We ran PBEsol on Co3Ag2Sn (C2/m) and found that its density of states within about 0.2 eV of the Fermi level is 0.869 states/eV per atom, its spin polarisation near the Fermi level is -59.75 %, its shear modulus (Hill average) is 38.41 GPa, its Young's modulus (Hill average) is 105.5 GPa, its largest spin moment on one atom is 1.820 μB and its Poisson's ratio (Hill average) is 0.373.
We ran AM05 on RuCu2Al2 (P3m1) and found that its density of states within about 0.2 eV of the Fermi level is 0.456 states/eV per atom.
When MgY3N (Pm-3m) (ε_biax = +3% in the (001) plane, all other strains zero) is calculated with LDA (VWN) (remark: doubtful: the average over energy may be far from the value at the Fermi level itself, and can even change the other way), the density of states within about 0.2 eV of the Fermi level is 1.109 states/eV per atom.
When InB4N2As3 (R3m) is calculated with r2SCAN, the density of states within about 0.2 eV of the Fermi level is 0.125 states/eV per atom.
When YTe (P4/nmm) (on the lattice of ScTe) is calculated with HSE06, the density of states within about 0.2 eV of the Fermi level is 0.441 states/eV per atom and the mean Fermi velocity is 5.306 10⁵ m/s.
We ran mBEEF on WTi2Si6 (C222) and found that its density of states within about 0.2 eV of the Fermi level is 0.258 states/eV per atom.
When RuPtAgAl (F-43m) is calculated with BLYP, the density of states within about 0.2 eV of the Fermi level is 0.980 states/eV per atom and the mean Fermi velocity is 3.280 10⁵ m/s.
When Y2IrCuC (P4/mmm) (on the lattice of Y2IrAuC) is calculated with PBEsol, the density of states within about 0.2 eV of the Fermi level is 0.316 states/eV per atom, the Drude plasma energy (mean over directions) is 3.990 eV, the Drude plasma energy (in the basal plane) is 3.842 eV, the Drude plasma energy (along c) is 4.269 eV, the resistivity times mean free path, ρλ (mean over directions) is 19.25 10⁻¹⁶ Ω m² and the resistivity times mean free path, ρλ (in the basal plane) is 20.84 10⁻¹⁶ Ω m².
We ran rSCAN on TaAuAl (I4mm) and found that its density of states within about 0.2 eV of the Fermi level is 0.515 states/eV per atom and its mean Fermi velocity is 4.241 10⁵ m/s.
When Sn2GeSi (Fmm2) is calculated with TASK, the density of states within about 0.2 eV of the Fermi level is 0.019 states/eV per atom.
When PdCuGa2 (Fm-3m) is calculated with HISS, the density of states within about 0.2 eV of the Fermi level is 0.155 states/eV per atom and the mean Fermi velocity is 15.52 10⁵ m/s.
When ZnScS2 (R-3m) is calculated with LDA, the density of states within about 0.2 eV of the Fermi level is 0.538 states/eV per atom and the mean Fermi velocity is 3.223 10⁵ m/s.
We ran BEEF-vdW on WMoSiGe3 (Cm) (uniaxial [100] strain of +0.5%) and found that its density of states within about 0.2 eV of the Fermi level is 0.195 states/eV per atom.
We ran rMGGAC on NbMoSeTe3 (P3m1) (biaxially strained by +3% in the (0001) plane) (remark: doubtful: the run may have ended in a false, metastable or unconverged electronic or spin state) and found that its density of states within about 0.2 eV of the Fermi level is 0.609 states/eV per atom and its largest spin moment on one atom is 0.006 μB.
When Cu3SbS4 (P-43m) (uniaxial [111] strain of +1.2%) is calculated with LDA, the density of states within about 0.2 eV of the Fermi level is 0.281 states/eV per atom.
When Nb3Ru4Al (I4/mmm) is calculated with optB88-vdW, the density of states within about 0.2 eV of the Fermi level is 0.791 states/eV per atom.